The reaction GeH2(g) + Cl* → GeH2Cl* (insertion in a surface bond) at a surface Si atom on Cl-terminated Si(110) (1.25 nm² surface cell) was studied in transition-state theory on HSE06-D3(BJ)//r²SCAN+rVV10 (remark: not checked against measurements; includes the strain of a crowded layer), where its lg(k/s⁻¹), adsorbed state → TS, at 800 °C equals 8.2 and its lg(k/s⁻¹), adsorbed state → TS, at 1000 °C equals 8.6. Within transition-state theory on HSE06-D3(BJ)//r²SCAN+rVV10, the reaction Si2H6(g) → SiH3* + SiH3* (dissociative adsorption) at the two atoms of one dimer (bare Si and bare Si) on H-passivated Si(001)-2×1, except at the reaction site, with a single subsurface Ge atom just below that site (2.36 nm² surface cell) (remark: r2SCAN+rVV10 missed its lab check on barriers) is found to have a lg(k/s⁻¹), adsorbed state → TS, at 800 °C of 10.4 and a lg(k/s⁻¹), adsorbed state → TS, at 1000 °C of 10.7. The etch step (*O)2Si(CH3)2 + HF(g) + HF(g) → (*O)2SiF(CH3) + CH4(g) + HF(g) (HF replacing CH3, with a second HF as the proton's relay) on a-SiO$_{2}$ with Si-CH$_{3}$ species at an areal density of 4.1 nm⁻² (1.45 nm² slab cell, reaction at the Si with starting bonds of 1.64 and 1.65 Å to O and 1.84 and 1.85 Å to C, of which the 1.85 Å one is cleaved) was studied in transition-state theory on RPBE//r²SCAN+rVV10 (remark: r2SCAN+rVV10 missed its lab check on barriers; may include the release of crowding strain; one patch of a glass that a learned potential made; one site of one small amorphous model), where its log₁₀[k(25 °C)/s⁻¹] for reaction from the adsorbed complex equals -24.4, its log₁₀[k(250 °C)/s⁻¹] for reaction from the adsorbed complex equals -8.9 and its log₁₀[k(600 °C)/s⁻¹] for reaction from the adsorbed complex equals -0.8.